DFT results

Formula	Symmetry	Method	Computed band gap with SOC [eV]
Hf3Zn4Ga2	C2/m, no. 12	r²SCAN	0.00